Calculated properties

| formula | system | functional | remark | binding energy versus interstitial H 4.9 Å into amorphous InGa3Zn2O8, positive if bound, E_F at the center of the a-InGa3Zn2O8 band gap [eV] |
|---|---|---|---|---|
| Sn substituting for Ga, with H added, near the a-HfO2/a-InGa3Zn2O8 interface | distance from interface 1 into the amorphous InGa3Zn2O8: 2.6 Å | r2SCAN | one site in one model; binding against interstitial H probably comes from the glass's unlike sites, not an attraction; includes a wider rearrangement of the stack; not checked against measurements | 0.28 |